GGA-PBEsol predicts that SrGe3Si (space group I4mm) (remark: doubtful: two programs disagree under PBEsol) has a c-axis resistivity–mean free path product of 32.44 10⁻¹⁶ Ω m².
vdW-DF3-opt2 predicts that tetragonal V-Nb compound VNb3 (space group P4/mmm, No. 123) has a mean atomic volume of 17 Å³/atom.
HSE03 gives cubic Nb-Co-Cu compound NbCo2Cu (space group Fm-3m, No. 225) (remark: doubtful: a missing or small moment may come from starting with too little spin, or none) a frequency of the lowest Γ-point optical mode (negative values denote imaginary frequencies) of 210.2 cm^-1.
MS1 gives tetragonal BeCa3N2O (space group P4/mmm, No. 123) a mean atomic volume of 15 Å³/atom.
r²SCAN gives tetragonal lithium metathioborate (space group I-42d, No. 122) a mean atomic volume of 15 Å³/atom.
When unstrained AlN (P63mc) is measured, the thermal conductivity is 260 W/(m K) (ceramic, >99.8% purity). When unstrained AlN (wurtzite, P63mc) is measured, the thermal conductivity is 2.85 W/(cm K) (300 K, highest measured value). GGA-PBEsol gives wurtzite AlN (space group P63mc) (-2.25% biaxial strain in the (11-20) plane) a frequency of the lowest Γ-point optical mode (negative values denote imaginary frequencies) of 234.9 cm^-1, an average κL at 300 K of 345.2 W/mK, a basal-plane (⊥ c) lattice thermal conductivity at T = 300 K of 351.8 W/mK, a κph ∥ c at 300 K of 331.9 W/mK and an average lattice thermal conductivity of the isotopically pure crystal at 300 K of 345.6 W/mK.
GGA-PBEsol gives tetragonal mercury gallium selenide (space group P-42m, No. 111) a frequency of the lowest Γ-point optical mode (negative values denote imaginary frequencies) of 43.29 cm^-1.
MACE-MPA-0 (machine-learned potential) gives Hf2MoPd (space group P4/mmm) (remark: without LO-TO splitting) a maximum zone-center phonon frequency (no LO-TO splitting) of 172 cm^-1.
HSE gives orthorhombic Ta-Pt compound Ta5Pt3 (space group Cmmm, No. 65) (remark: without LO-TO splitting) a maximum zone-center phonon frequency (no LO-TO splitting) of 198 cm^-1.
GGA-PBEsol predicts that Li2AlInSe4 (space group I-4) (remark: without LO-TO splitting) has a maximum zone-center phonon frequency (no LO-TO splitting) of 361 cm^-1.
GGA-PBEsol predicts that cubic Rh3Sb (space group Pm-3m, No. 221) (+2.4% (001) biaxial strain) has a frequency of the lowest Γ-point optical mode (negative values denote imaginary frequencies) of 102.0 cm^-1.
MACE-MPA-0 (machine-learned potential) gives Al3BP3As (space group Pmm2) (remark: without LO-TO splitting) a maximum zone-center phonon frequency (no LO-TO splitting) of 490 cm^-1.